crystal	symmetry	system	method	remark	result
gallium monophosphide (GaP)	F-43m	γ-line for a rigid shift of 1/6[11-2] on the (111) plane, glide set, 2% biaxial tensile strain in the slip plane	LDA on r2SCAN geometries	not checked against measurements	γ_usf with in-plane atomic positions held fixed and relaxation along the plane normal 1367 mJ/m²; GSFE at full slip (normal relaxation only) 58.3 mJ/m²
gas-phase reaction Ti(NiPr2)4 → Ti(NiPr2)3 + NiPr2	-	-	PBE0-D3(BJ)	-	d(Ti-N) to the leaving ligand in the reactant 1.940 Å; Wiberg-Mayer bond order to the leaving group (total) 0.94; relaxed force constant of the breaking bond 263 N/m; net Bader charge on the leaving group in the reactant -0.54 e; vertical bond dissociation energy, electronic energy only 367 kJ/mol
2H-MoSe2:Br (P63/mmc, [Br] = 5.0×10²⁰ cm⁻³, 1.56% of Se sites)	-	bulk layered host at its undoped r2SCAN+rVV10 lattice constants, regularly spaced neutral dopants, without spin-orbit effects	r2SCAN on r2SCAN+rVV10 geometries	the same calculation in HSE06 missed its lab check	conductivity effective mass along c (pristine host, rigid-band model, same electron density) 0.609 m₀; optical effective mass for E ⊥ c (pure host, rigid bands, equal electron count) 0.703 m₀
gas-phase dissociative electron attachment e⁻ + CH2FCF2 → CH2=CF2 + F⁻	-	parent molecule: 1,1,2-trifluoroethyl radical	r2SCAN-D4//ωB97X-D3(BJ)	not checked against measurements	thermodynamic threshold energy at 0 K -1.12 eV
Hacac adsorbed on Si-terminated PtSi(011) (axes b < a < c)	-	Hacac: acetylacetone (enol)	rev-vdW-DF2	this method missed its lab check	energy of adsorption (negative = exothermic) -1.97 eV; formation energy referenced to gas-phase CH4, H2O and H2 3.33 eV
wz-AlN:Mg,Zr with 8.33% Mg and 8.33% Zr as percentages of all cation sites	-	(0001) film, -2% biaxial strain, one Al40Mg4Zr4N48 SQS	r2SCAN+rVV10	not checked against measurements	a 3.111 Å; unit-cell edge c 5.077 Å
Al(N(CH3)2)2Cl/Al3Ti(110) (Al-terminated)	-	-	RPBE//rev-vdW-DF2	the same calculation in rev-vdW-DF2 missed its lab check on binding energies	harmonic Gibbs free energy of adsorption at 10 Pa and 200 °C 0.27 eV; harmonic Gibbs free energy of adsorption at 10 Pa and 300 °C 0.59 eV; harmonic Gibbs free energy of adsorption at 10 Pa and 400 °C 0.91 eV
gas-phase dissociation EtNH2 → NH2CH2CH2 + H	-	parent molecule: ethylamine	B2GP-PLYP-D3(BJ)//ωB97X-D3(BJ)	not checked against measurements	BDE(0 K) 4.22 eV
Al_Ga-F complex near the a-Al2O3/a-InGaZnO4 interface	-	6.3 Å from interface 1 on the amorphous InGaZnO4 side	TASK	one site in one model; shallow levels aren't counted	stable charge state at the a-InGaZnO4 VBM 0.00 e; stable charge state with the Fermi level at the conduction band minimum of a-InGaZnO4 -1 e
bare W(110)	-	C atom (in C10H10Hf; bonded to H, 2 C and Hf, and to W of the surface) of reacted HfCp2Me2 (split into C10H10Hf (on W) and 2 × CH3 (on W)), coverage 0.88 per nm²	RPBE ΔSCF on r2SCAN+rVV10 geometries	its lab check passed, but had no case like this; other products may be lower	C 1s binding energy (referenced to the Fermi level, calibrated to one measured line) 284.63 eV
the reaction Rh(CO)3* → Rh(CO)2* + CO* on Rh(111)	-	-	r2SCAN+rVV10//rev-vdW-DF2	the same calculation in rev-vdW-DF2 missed its lab check; the slab's lower magnetic state isn't used	energy barrier for the surface reaction from the adsorbed initial state 0.29 eV
4H-carborundum	-	(F_i + O_i) complex, 4H polytype, charge -1, Cs symmetry, local vibrational mode: the only one, an asymmetric C-O-Si stretch	HSE06 at r2SCAN's lattice	-	vibrational frequency in the harmonic approximation 1219 cm-1
gas-phase oxidative addition of H2O to RhCl(CO)2 to form RhH(OH)Cl(CO)2	-	-	PW6B95-D3(BJ)//ωB97X-D3(BJ)	the same calculation in ωB97M-V missed its lab check on transition metals' reaction enthalpies	heat of reaction ΔH at 298 K 41.8 kJ/mol
interstitial O in amorphous In-Ga-Zn oxide (In:Ga:Zn = 1:1:2)	-	at a site where it rests at charge 0 as a peroxide ion, with O bonded to Ga at 2.13 Å, Zn at 2.16 Å, In at 2.22 Å, and O bonded to Ga at 1.91 Å, Zn at 2.10 Å, Zn at 2.11 Å	DFT (r2SCAN)	a learned potential made the glass; not checked against measurements, and a related check on crystals missed; the RPA puts such levels lower in energy; one site in one model; includes a lasting rearrangement of the glass	(0/2-) defect level below the bottom of the conduction band 0.62 eV
bixbyite In2O3	Ia-3	C on O's site next to Ge on In's site, charge +3, C1 symmetry, local vibrational mode: the 2nd highest of 4, mainly a stretch of O-C	DFT (r2SCAN)	its lab check passed, but had no case like this	vibrational frequency in the harmonic approximation 1317 cm-1; harmonic wavenumber ν̃ with the defect's carbon-12 atom replaced by carbon-13 1283 cm-1; ω_harm (¹⁶O→¹⁸O, one O at 1.29 Å from defect C) 1293 cm-1
amorphous In-Ga-Zn oxide (In:Ga:Zn = 4:1:1)	-	In atom (bonded to 6 O; 3.45 Å from the defect) at interstitial H (charge +1; as a hydroxyl; nearest metals In at 2.4 Å, In at 2.8 Å, In at 2.8 Å, In at 2.9 Å and Ga at 3.0 Å)	DFT (r2SCAN)	such values missed their lab check, which had only other elements; a learned potential made the glass	C_Q(¹¹⁵In) -143 MHz; EFG tensor asymmetry 0.33
tantalum nickel telluride (TaNi2Te2)	Pnma	at the r2SCAN equilibrium geometry, lattice constants ordered b < a < c	PBEsol + Boltzmann transport with a constant mean free path	the same calculation in r2SCAN missed its lab check; without dispersion, so weakly bound layers or chains may lie too far apart; the mean Hall coefficient's sign depends on the scattering that is assumed; so anisotropic that a polycrystal's value can lie far from the mean; numerically unsure, as it hardly conducts in one direction	ordinary low-field Hall coefficient R_H for B ∥ a at 295 K (negative for electrons) 6.68 ×10⁻¹⁰ m³/C; low-field ordinary Hall constant at 295 K for a field applied along the b direction (positive if hole-like) -15.0 ×10⁻¹⁰ m³/C; initial slope dρ_H/dB of the ordinary Hall resistivity at 295 K for B ∥ c (negative if electron-like) 5.81 ×10⁻¹⁰ m³/C; ordinary R_H at 295 K (low-field limit, directional average, negative if electron-like) -0.826 ×10⁻¹⁰ m³/C
NbO(OH)3(H2O)2 + C2H8O7P2 = NbO(C2H6O7P2)(OH)(H2O)2 + 2 H2O (aqueous)	-	ligand, in any protonation state: 1-hydroxyethane-1,1-diphosphonate	ωB97M-V/SMD//B3LYP-D4 with no outer waters	not checked against measurements, and ωB97M-V/SMD's mean absolute error on binding constants is 8.1 log units	base-10 logarithm of the equilibrium constant at 25 °C 13.8; standard free energy of reaction (ΔG°_r, 25 °C) -78.9 kJ/mol
bare Co(0001)	-	reaction Mo(NMe2)4 → Mo(NMe2)3* + NMe2* (Mo(NMe2)4 = tetrakis(dimethylamido)molybdenum), 0.84 nm² cell	r2SCAN+rVV10	crowded by its periodic images	Bader charge of the reacting Co atom at the transition state 0.24 e; Bader charge of the reacting Mo atom at the transition state 1.55 e; Bader charge of the reacting N atom at the transition state -1.10 e
a-SiO2 (4.1 OH/nm²)	-	reaction O-H* + MoO2Br2 → O-MoO2Br* + HBr at a full inhibitor layer of acetic acid (bound by AcOH + OH* → C2H3O2* + H2O; 3.4 per nm²), simulation cell cross-section 1.45 nm²	r2SCAN+rVV10	one patch of a glass that a learned potential made; the slab has a lower form	Bader charge of the reacting O atom at the transition state -1.44 e; Bader charge of the reacting H atom at the transition state 0.39 e; Bader charge of the reacting Mo atom at the transition state 2.53 e; Bader charge of the reacting Br atom at the transition state -0.40 e
formation of CH3COOH and SiH(GeH3)2(OSiH3) from CH3C(O)OOH and SiH(GeH3)2(SiH3) in aqueous solution	-	un-ionized molecules at 1 M in pure water, without explicit solvation	r2SCAN-D4/SMD//B3LYP-D4	checked against only a few measurements	free-energy change ΔG from reactants to products at 25 °C -461.9 kJ/mol
gaseous CF2I⁺	-	singlet, cation of: difluoroiodomethyl radical	ωB97X-D3(BJ)	-	harmonic frequency 1 of 6 (lowest to highest) 309 cm-1; harmonic frequency 2 of 6 (lowest to highest) 361 cm-1; harmonic frequency 3 of 6 (lowest to highest) 585 cm-1; harmonic frequency 4 of 6 (lowest to highest) 731 cm-1; harmonic frequency 5 of 6 (lowest to highest) 1379 cm-1; harmonic frequency 6 of 6 (lowest to highest) 1494 cm-1
amorphous InGaZnO4	-	In atom (bonded to 6 O; 3.47 Å from the defect) at an O vacancy holding one H (charge +1; as H on metal; the missing O was bonded to 2 Ga and 1 Zn; nearest metals Ga at 1.8 Å, Zn at 2.0 Å, Ga at 2.8 Å, In at 2.9 Å and In at 3.4 Å)	DFT (r2SCAN)	such values missed their lab check, which had only other elements; a learned potential made the glass; includes a lasting rearrangement of the glass; the sign means little, as η is near 1	C_Q(¹¹⁵In) -142 MHz; EFG tensor asymmetry 0.91
(111) face of TiN with a full O adlayer, one-third H-capped, occupying the positions of the missing next N layer	-	O atom (bonded to H, and to Ti of the surface) of intact adsorbed OH, coverage = 1.08/nm2	RPBE ΔSCF on r2SCAN+rVV10 geometries	not checked against measurements; an idealized termination; at best metastable, as a reacted form is lower; a bond of the surface opens	shift in O 1s core ionisation energy (binding energy plus adsorbate-free surface work function) relative to oxygen attached to 2 H in H2O gas -4.31 eV